Simulation summary

[HSE06] CoGe2 [Fm-3m, No. 225] (remark: doubtful: it includes the strain energy of another functional's geometry): formation energy per atom = 0.05 eV atom⁻¹
[PBEsol] Al3Ir4W [P4/mmm, No. 123]: formation energy per atom = -0.75 eV atom⁻¹
[r2SCAN+SOC] NbSi3C4 [P3m1, No. 156] (remark: doubtful: it includes the strain energy of another functional's geometry): formation energy per atom = -0.14 eV atom⁻¹
[PET-OMat-S (machine-learned potential)] Rh4VTa3 [I4/mmm, No. 139]: formation energy per atom = -0.43 eV atom⁻¹
[r2SCAN+SOC] Ta2NbC2 [C2/c]: formation energy per atom = -0.69 eV atom⁻¹
[optB86b-vdW] ZnMg2BN3 [P63/mmc, No. 194]: formation energy per atom = -0.85 eV atom⁻¹
[optB86b-vdW] MnSr2O2Cl2 [I4/mmm, No. 139] (remark: doubtful: it includes the strain energy of another functional's geometry): formation energy per atom = -2.48 eV atom⁻¹
[r2SCAN+rVV10+SOC] chalcopyrite CuGaS2 [I-42d]: formation energy per atom = -0.77 eV atom⁻¹
[LDA] HgAg2SiTe4 [I-42m, No. 121]: formation energy per atom = -0.04 eV atom⁻¹
[HSE06] ScNi2Ge2 [I4/mmm, No. 139]: formation energy per atom = -0.63 eV atom⁻¹
[MACE-MPA-0 (machine-learned potential)] Mg4Ba3O7 [Immm, No. 71] (remark: doubtful: it relaxed to a cell whose proportions differ from the given one's by over 8%): formation energy per atom = -2.29 eV atom⁻¹
[r2SCAN] In5AlSb4As2 [P3m1]: formation energy per atom = -0.25 eV atom⁻¹
[r2SCAN] LaScGa2 [P4/mmm]: formation energy per atom = -0.65 eV atom⁻¹
[HSE06] PtLa2Se [R-3m, No. 166]: formation energy per atom = -1.69 eV atom⁻¹
[r2SCAN+D3(BJ)-ATM] C2FNO [P-1, No. 2]: formation energy per atom = -0.49 eV atom⁻¹
[r2SCAN+D3(BJ)-ATM] K2GeCl6 [I4/m, No. 87]: formation energy per atom = -1.66 eV atom⁻¹
[LDA] VTe2 [P-3m1] (remark: doubtful): formation energy per atom = -0.33 eV atom⁻¹
[r2SCAN] Sn2Pb2Se2STe [Cm, No. 8]: formation energy per atom = -0.49 eV atom⁻¹
[r2SCAN-L] ScPt8 [I4/mmm]: formation energy per atom = -0.49 eV atom⁻¹
[r2SCAN] W2Ta3N5 [P-6m2, No. 187]: formation energy per atom = -0.84 eV atom⁻¹
[r2SCAN+rVV10] Ga4Cu2Fe [I4/mmm, No. 139] (remark: doubtful: a missing or small moment may come from starting with too little spin, or none): formation energy per atom = -0.01 eV atom⁻¹
[r2SCAN+SOC] PbCdSn2Sb4 [I-4]: formation energy per atom = 0.06 eV atom⁻¹
[HSE06] Al2Cu3Ni [P-3m1, No. 164]: formation energy per atom = 0.00 eV atom⁻¹
[PET-MAD-S 1.6 (machine-learned potential)] ZnHg2Cd2S5 [Cm, No. 8]: formation energy per atom = -0.62 eV atom⁻¹
[PBEsol] AlGaAs2 [P2/m, No. 10]: formation energy per atom = -0.17 eV atom⁻¹
[rVV10] AlAgCOCl4 [P-1, No. 2]: formation energy per atom = -1.20 eV atom⁻¹
[PBEsol+D3(BJ)] Li2CaTiO4 [I-42m]: formation energy per atom = -2.83 eV atom⁻¹
[r2SCAN] BaMgIn2 [Fm-3m]: formation energy per atom = -0.33 eV atom⁻¹
[SCAN+rVV10] InAuBaGe2 [I-4m2, No. 119]: formation energy per atom = -0.54 eV atom⁻¹
[OFR2] V2Nb3TaC3 [P3m1, No. 156] (remark: doubtful: it includes the strain energy of another functional's geometry): formation energy per atom = -0.56 eV atom⁻¹
[OFR2] V4NbGe [Cmmm, No. 65] (remark: doubtful: it includes the strain energy of another functional's geometry): formation energy per atom = -0.14 eV atom⁻¹
[LDA] Sn3STe3Se2 [P1, No. 1] (remark: doubtful: it includes the strain energy of another functional's geometry): formation energy per atom = -0.18 eV atom⁻¹